DFT results

1. non-crystalline SiO₂ with F, in reconstructed form, one impact of a neutral 50 eV Ar atom, normal incidence, impact parameter 0.81 Å to a topmost F and 1.47 Å to Si at 1.3 Å below the top, T = 0 K: RPBE on r2SCAN geometries (remark: not checked against measurements; a longer run might end differently; one trajectory, not a mean; a learned potential made the glass) net energy change after the Ar impact: relaxed slab with the Ar plus whatever left it at rest, minus pristine slab plus free Ar 2.54 eV
2. (1̄11) surface of monoclinic HfO₂, hydroxylated with 2.3 terminal and 2.3 bridging OH groups per nm², after exchange of OH for F at 3.1 per nm², recoil ejection of HfF from the surface, HfF kicked as a unit along the outward surface normal, shared ligands included, bound by 6 Hf-O and 1 F-Hf bonds, Hf 2.01 Å below the topmost atom, 1.31 nm² supercell, T = 0 K: r2SCAN molecular dynamics (remark: not checked against measurements) estimated outward kinetic energy of the ejected HfFO(OH) after a recoil of 20.96 eV 0.67 eV, estimated outward kinetic energy of the ejected HfFO(OH) after a recoil of 23.25 eV 2.13 eV, estimated outward kinetic energy of the ejected HfFO(OH) after a recoil of 30.02 eV 5.18 eV, estimated outward kinetic energy of the ejected HfFO(OH) after a recoil of 33.65 eV 5.74 eV